Calculations on a substitutional Ta impurity at the Hf site in CuBiHfS4 (Imma, no. 74) (substitution level 1/4) with AM05 (remark: doubtful: it includes the strain energy of another functional's geometry) yield a substitution energy of 2.00 eV.

With PBEsol+DMFT, we obtain for a (110) slab of Co2Pt2Cu (Imm2, no. 44) (6.4-Å-thick slab) a max. long-lived d moment (PM state) of 1.572 Bohr magnetons, a maximum instantaneous local moment of a d shell of 1.875 Bohr magnetons and a QP mass enhancement of 3.533.